compound  space group  case  functional  remark  result
Y2PtZn  P4/mmm  -0.5% biaxial strain in the (001) plane  DFT (PBEsol)  -  min. optical phonon freq. at Γ (imag. as negative) 87.63 cm⁻¹
Al4Sb3As  No. 38  +0.8% biaxial strain in the (001) plane  PET-OMAD-S (machine-learned potential)  -  min. optical phonon freq. at Γ (imag. as negative) 52.79 cm⁻¹
Ba3ZrSn2O9  No. 164  -  SevenNet-0+D3(BJ) (machine-learned potential)  -  min. optical phonon freq. at Γ (imag. as negative) 92.24 cm⁻¹
AlZn  No. 51  -  BLYP  doubtful: it relaxed to a cell whose proportions differ from the given one's by over 8%  min. optical phonon freq. at Γ (imag. as negative) -33.35 cm⁻¹
MoSe2  -  freestanding sheet, +1% biaxial strain in its plane  LAK  -  min. optical phonon freq. at Γ (imag. as negative) 161.6 cm⁻¹
NbMo  No. 65  +2.25% shear strain between [010] and [100]  PET-OMAD-S (machine-learned potential)  -  min. optical phonon freq. at Γ (imag. as negative) 176.2 cm⁻¹
AlGaB2N4  No. 38  +2% uniaxial strain along [001], other dimensions held  DFT (PBEsol)  -  min. optical phonon freq. at Γ (imag. as negative) 192.6 cm⁻¹; one-third of the trace of the high-frequency dielectric tensor 5.232; directionally averaged long-wavelength refractive index 2.288
Ni6SbSe2  No. 107  -  PET-OMat-S (machine-learned potential)  -  min. optical phonon freq. at Γ (imag. as negative) 67.72 cm⁻¹
SbGaN2  P-4m2  -  DFT (PBE)  -  min. optical phonon freq. at Γ (imag. as negative) 116.7 cm⁻¹
LaScGa2O6  P4/mmm  -  DFT (PBE)  -  min. optical phonon freq. at Γ (imag. as negative) -275.5 cm⁻¹; one-third of the trace of the high-frequency dielectric tensor 6.077; directionally averaged long-wavelength refractive index 2.465; refractive index difference n_e − n_o -0.043
In4NPAs2  No. 8  -  DFT (LDA)  -  min. optical phonon freq. at Γ (imag. as negative) 31.18 cm⁻¹
ScCu2AlO4  No. 149  -  SevenNet-0 (machine-learned potential)  -  min. optical phonon freq. at Γ (imag. as negative) 43.66 cm⁻¹
PtPb3Se2Te2  No. 6  -  SevenNet-0 (machine-learned potential)  -  min. optical phonon freq. at Γ (imag. as negative) 21.29 cm⁻¹
cuprite Cu2O  -  +3% uniaxial strain along [111]  MACE-MPA-0+D3(BJ) (machine-learned potential)  -  min. optical phonon freq. at Γ (imag. as negative) 49.18 cm⁻¹
Au2CuIn3Sn6  P3m1  -  PET-OMat-S (machine-learned potential)  -  min. optical phonon freq. at Γ (imag. as negative) 24.19 cm⁻¹
SnZrS2Se2  No. 10  -  PBE+D3(BJ)  -  min. optical phonon freq. at Γ (imag. as negative) 37.04 cm⁻¹
CsLiMoSe4  No. 216  -  RPBE  -  min. optical phonon freq. at Γ (imag. as negative) -38.01 cm⁻¹
MoTe2  -  freestanding sheet  PET-OMat-S (machine-learned potential)  -  min. optical phonon freq. at Γ (imag. as negative) 114.5 cm⁻¹
PtNi2  No. 139  -  EAM (force field)  -  min. optical phonon freq. at Γ (imag. as negative) 125.6 cm⁻¹
CuPt-ordered In2PAs  No. 160  -2% biaxial strain in the (0001) plane  DFT (PBE)  -  min. optical phonon freq. at Γ (imag. as negative) 44.57 cm⁻¹
CoFeNi2  No. 99  -  MEAM (force field)  -  min. optical phonon freq. at Γ (imag. as negative) 116.5 cm⁻¹
Ge3C  No. 12  -  PET-OMat-S (machine-learned potential)  -  min. optical phonon freq. at Γ (imag. as negative) 99.83 cm⁻¹
Si5GeP8  No. 6  -  PET-OMAD-S (machine-learned potential)  -  min. optical phonon freq. at Γ (imag. as negative) -160.7 cm⁻¹
rutile-type VF2  -  +1% biaxial strain in the (001) plane  MACE-MPA-0 (machine-learned potential)  -  min. optical phonon freq. at Γ (imag. as negative) 75.87 cm⁻¹